Simulation summary

Compound; Space group; System; Method; Result
monoclinic CuBiO3; P2_1/c; (001)-oriented surface, 12.6 Å slab; hybrid DFT (HSE06); "mean distance to the nearest neighbour 1.878 Å; distance between the film's outermost nuclei 11.33 Å; shortest distance between two atoms 1.780 Å"
orthorhombic Zr2Co3Si4; Cmce; -; DFT (r2SCAN); energy of formation -0.74 eV/atom